Computed values

At the LDA level, Ti$_{2}$Hf$_{2}$C$_{3}$N (11$\bar{2}$0) (No. 166) (7.9 Å thick layer) shows an E$_{vac}$ − E$_{F}$ of 3.67 eV.
At the HSE06@PBE level, α-ReCsO$_{4}$ (001) (No. 141) (7.3 Å thick layer) shows an ionization potential of 8.45 eV.
According to PBEsol, a neutral vanadium vacancy (Vac$_\text{V}$) (site 2 of 2) in V$_{3}$NbO$_{8}$ (No. 65) (24-atom simulation cell) has a mean density of states in a window of roughly ±0.4 eV centred on E$_{F}$ of 0.336 states/eV per atom, a degree of spin polarisation around E$_{F}$ of 58.92 %, a total spin moment per cell of 2.84 μ_B and a maximum site-projected spin moment of 0.701 μ_B.
According to RPBE, ordered Hf$_{0.5}$Ti$_{0.5}$N (10$\bar{1}$0) (No. 164) (7.9 Å thick layer) (remark: doubtful: it includes the strain energy of another functional's geometry) has a surface energy σ of 1.57 J/m2.
At the LDA level, a nanosheet of NbS$_{2}$ (No. 194) (number of layers: 1) (remark: doubtful: it includes the strain energy of another functional's geometry) shows a heat of formation of -1.18 eV per atom.
At the PBEsol level, the (10-10) surface of Ti3CN2 (P-3m1) (7.9 Å film) shows an E$_{vac}$ − E$_{F}$ of 3.96 eV.
At the r2SCAN level, a neutral O vacancy (VO) (site 2 of 8) in ordered Mg$_{0.125}$Zn$_{0.875}$O (No. 6) (32-atom cell, μ$_{i}$ = μ$_{i}$(pure element)) (remark: doubtful: it includes the strain energy of another functional's geometry) shows a defect formation energy of 4.90 eV.
According to r2SCAN+SOC, a neutral Cs vacancy in CsO2 (I4/mmm) (under -2% of biaxial strain in the (001) plane, 24-atom cell, Cs-rich) (remark: doubtful: it includes the strain energy of another functional's geometry) has a defect formation energy of 3.80 eV.